{"formula": "TeO2", "sg": "P-421m", "xc": "r2SCAN+D4", "magnetic moment [μB per atom]": 0.00}
{"formula": "MoRu3Ga2", "sg": "P-3m1", "xc": "r²SCAN", "magnetic moment [μB per atom]": 0.00}
{"formula": "K2Au2P2Se6", "sg": "C2/m", "xc": "optB86b-vdW", "magnetic moment [μB per atom]": 0.00}
{"formula": "Li5Co3N3", "sg": "P-62m", "xc": "r²SCAN", "magnetic moment [μB per atom]": 0.00}
{"formula": "Rb2AuSb", "sg": "Cmcm", "xc": "PBE", "magnetic moment [μB per atom]": 0.00}
{"formula": "KPt3In4", "sg": "P4/mmm", "xc": "r²SCAN", "magnetic moment [μB per atom]": 0.00}
{"formula": "Mn3Se4", "sg": "Fd-3m", "xc": "r²SCAN", "magnetic moment [μB per atom]": 1.86}
{"formula": "BaMgN2H2", "sg": "I4/mcm", "xc": "HSE06", "magnetic moment [μB per atom]": 0.00}
{"formula": "elpasolite Cs2KEuF6", "xc": "PBE", "magnetic moment [μB per atom]": 0.60}
{"formula": "Na13Ca2U2P3", "sg": "R-3m", "xc": "r²SCAN", "magnetic moment [μB per atom]": 0.00}
{"formula": "CsLa2Br4Cl", "sg": "I4/mcm", "xc": "r²SCAN", "magnetic moment [μB per atom]": 0.00}
{"formula": "LiSiB", "sg": "F-43m", "xc": "HSE06", "magnetic moment [μB per atom]": 0.00}
{"formula": "VP4", "sg": "C2/c", "xc": "r²SCAN", "magnetic moment [μB per atom]": 0.00}
{"formula": "NpNiB4", "sg": "I4/mmm", "xc": "r²SCAN", "remark": "the magnetic order is undecided", "magnetic moment [μB per atom]": 0.61}
{"formula": "Li3V2O5", "sg": "C2/m", "xc": "r²SCAN", "magnetic moment [μB per atom]": 0.00}
{"formula": "FeGeP2", "sg": "I-42d", "xc": "r²SCAN", "magnetic moment [μB per atom]": 0.00}
{"formula": "GdThO2N", "sg": "P3m1", "xc": "r2SCAN+rVV10", "magnetic moment [μB per atom]": 0.00}
{"formula": "LiBaBi", "sg": "P-62m", "xc": "r²SCAN", "magnetic moment [μB per atom]": 0.00}
{"formula": "Cs2AlH3", "sg": "Cmcm", "xc": "HSEsol", "magnetic moment [μB per atom]": 0.00}
{"formula": "CaTb3MgSi3", "sg": "P-31m", "xc": "r²SCAN", "remark": "4f moments left out", "magnetic moment [μB per atom]": 0.10}
{"formula": "NaCl-type CsBr", "xc": "r²SCAN", "magnetic moment [μB per atom]": 0.00}
{"formula": "Ce3Co7P5", "sg": "I-4m2", "xc": "r²SCAN", "remark": "the magnetic order is undecided", "magnetic moment [μB per atom]": 0.39}
{"formula": "K2Cd2O3", "sg": "P21/c", "xc": "PBE", "magnetic moment [μB per atom]": 0.00}
{"formula": "CuI", "sg": "P3m1", "xc": "vdW-DF-cx", "magnetic moment [μB per atom]": 0.00}
{"formula": "NdCuZnP2", "sg": "P2/m", "xc": "PBE", "remark": "4f moments left out", "magnetic moment [μB per atom]": 0.00}
{"formula": "KAgSe", "sg": "P4/nmm", "xc": "vdW-DF-cx", "magnetic moment [μB per atom]": 0.00}
{"formula": "Zn2GaHf2N5", "sg": "R3m", "xc": "r2SCAN+rVV10", "magnetic moment [μB per atom]": 0.00}
{"formula": "TlCuCoWO6", "sg": "P1", "xc": "r2SCAN+U", "remark": "the magnetic order is undecided", "magnetic moment [μB per atom]": 0.00}
{"formula": "spinel Co3Se4", "sg": "Fd-3m", "xc": "r²SCAN", "remark": "the magnetic order is undecided", "magnetic moment [μB per atom]": 0.00}
{"formula": "SrMg5P4", "sg": "I-4m2", "xc": "LAK", "magnetic moment [μB per atom]": 0.00}
{"formula": "KCoIO6", "sg": "Imma", "xc": "r2SCAN+U", "magnetic moment [μB per atom]": 0.00}
{"formula": "CrMnCo4Si2", "sg": "P4/mmm", "xc": "PBE", "magnetic moment [μB per atom]": 1.12}